Computed values

formula; space group; method; remark; energy of mixing from Mg6GeO8 and Zn6GeO8 in the Fm-3m structure [meV/atom]
Mg4Zn2GeO8; No. 139; HSE; doubtful: it includes the strain energy of another functional's geometry; -2.673